Simulation summary

amorphous InGaZnO4 (cooled at 270 K/ps), In atom (bonded to 6 O; 3.76 Å from the defect) at interstitial H (charge -1; as H on metal; nearest metals Zn at 1.7 Å, In at 1.8 Å, Ga at 3.0 Å, Zn at 3.0 Å and Ga at 3.5 Å); HSE06 on r²SCAN geometries (remark: such values missed their lab check, which had only other elements; a learned potential made the glass; usually not the lowest form at this charge); C_Q(¹¹⁵In): -188 MHz